Computed values

AlCuMg₂Se₄ (space group I-42m), +3% equibiaxial strain in (100), other strain components zero
functional: r2SCAN+D4+SOC
energy relative to the unstrained structure: 16.20 meV/atom
average in-plane stress (tensile positive): 3.438 GPa

MgSe₂Te₂Zn₃ (space group P3m1), biaxial ε∥ = -1.2%, (0001) plane
functional: r²SCAN
energy relative to the unstrained structure: 2.447 meV/atom
average in-plane stress (tensile positive): -1.246 GPa

ordered Mg₀.₂₅Cd₀.₇₅S (space group R3m), biaxial ε∥ = -1.5%, (10-10) plane
functional: r²SCAN
energy relative to the unstrained structure: 2.824 meV/atom
average in-plane stress (tensile positive): -1.222 GPa

AgSbSn (space group F-43m), +0.75% uniaxial strain parallel to [001]
functional: HISS+SOC
energy relative to the unstrained structure: 0.234 meV/atom
applied uniaxial stress (σ > 0 for tension): 0.378 GPa

BaAl2Se2Te2 (space group Cccm), +2% uniaxial strain along [100], other dimensions held
functional: PET-OMAD-S (machine-learned potential)
energy relative to the unstrained structure: 2.537 meV/atom
applied uniaxial stress (σ > 0 for tension): 1.279 GPa

B3 BeS, +2% strain along [110], no Poisson relaxation
functional: GGA-PBEsol
energy relative to the unstrained structure: 3.262 meV/atom
applied uniaxial stress (σ > 0 for tension): 3.688 GPa

Cs₂H₄Mg (space group I4/mmm), biaxial ε∥ = +2.4%, (100) plane
functional: GGA-PBEsol
energy relative to the unstrained structure: 2.253 meV/atom
average in-plane stress (tensile positive): 0.754 GPa

CdMgO₃Zn (space group P3m1), +1.5% strain along [1-100], no Poisson relaxation
functional: r²SCAN
energy relative to the unstrained structure: 1.488 meV/atom
applied uniaxial stress (σ > 0 for tension): 2.558 GPa

AgNNi₃ (space group Pm-3m), +3% equibiaxial strain in (001), other strain components zero
functional: LDA
remark: doubtful
energy relative to the unstrained structure: 29.07 meV/atom
average in-plane stress (tensile positive): 13.88 GPa

AgLi₂PS₄ (space group I-42m), under +6.75% shear between [100] and [001]
functional: PET-OMat-S (machine-learned potential)
energy relative to the unstrained structure: 5.073 meV/atom
stress in shear: 1.181 GPa

Al₂GaInN₄ (space group P-42m), biaxial ε∥ = +2.4%, (110) plane
functional: GGA-PBEsol
energy relative to the unstrained structure: 15.15 meV/atom
average in-plane stress (tensile positive): 8.504 GPa

Sn3GeSi6 (space group R3m), +2.25% shear strain between [0001] and [11-20]
functional: GGA-PBEsol
energy relative to the unstrained structure: 1.400 meV/atom
stress in shear: 0.827 GPa

marcasite-type As₂Ru (space group Pnnm), +3% uniaxial strain parallel to [001]
functional: LDA
energy relative to the unstrained structure: 10.06 meV/atom
applied uniaxial stress (σ > 0 for tension): 6.631 GPa

MoP₂ (space group Cmc2₁), biaxial ε∥ = -1%, (100) plane
functional: PET-MAD-S 1.6 (machine-learned potential)
energy relative to the unstrained structure: 3.155 meV/atom
average in-plane stress (tensile positive): -3.546 GPa

MgNiO₂ (space group I4₁/amd), biaxial ε∥ = -1%, (001) plane
functional: MACE-MPA-0 (machine-learned potential)
remark: not the ground state
energy relative to the unstrained structure: 1.720 meV/atom
average in-plane stress (tensile positive): -2.912 GPa

ordered Ge₀.₅Si₀.₅O₂ (space group Cmmm), biaxial ε∥ = -2%, (001) plane
functional: GGA-PBEsol
energy relative to the unstrained structure: 10.40 meV/atom
average in-plane stress (tensile positive): -9.913 GPa

beta-CCuNS (space group P6₃mc), biaxial ε∥ = -0.5%, (10-10) plane
functional: optPBE-vdW
energy relative to the unstrained structure: 0.378 meV/atom
average in-plane stress (tensile positive): -0.581 GPa

AgAuBr₂Cl₂ (space group P-1), -4.5% equibiaxial strain in (001), other strain components zero
functional: rVV10
energy relative to the unstrained structure: 20.17 meV/atom
average in-plane stress (tensile positive): -3.192 GPa

wurtzite CdS (space group P63mc), -2% uniaxial strain along [11-20]
functional: PET-OMAD-S (machine-learned potential)
energy relative to the unstrained structure: 1.485 meV/atom
applied uniaxial stress (σ > 0 for tension): -0.975 GPa

Li₂O (space group Pnma), biaxial ε∥ = +2.4%, (001) plane
functional: vdW-DF2
energy relative to the unstrained structure: 4.772 meV/atom
average in-plane stress (tensile positive): 3.596 GPa

YHBr2 (space group P63/mmc), +2.4% biaxial strain in the (0001) plane
functional: PET-MAD-S 1.6+D3(BJ) (machine-learned potential)
energy relative to the unstrained structure: 9.806 meV/atom
average in-plane stress (tensile positive): 2.859 GPa

Pb5CdS5Se (space group P3m1), -1% uniaxial strain along [0001]
functional: MACE-MPA-0 (machine-learned potential)
energy relative to the unstrained structure: 0.341 meV/atom
applied uniaxial stress (σ > 0 for tension): -0.411 GPa

BaCa2SeO6 (space group R-3), +2% biaxial strain in the (0001) plane, other dimensions held
functional: GGA-PBEsol
energy relative to the unstrained structure: 8.150 meV/atom
average in-plane stress (tensile positive): 4.760 GPa

CMgN₂ (space group R-3m), biaxial ε∥ = +0.75%, (0001) plane
functional: r²SCAN
energy relative to the unstrained structure: 0.483 meV/atom
average in-plane stress (tensile positive): 1.358 GPa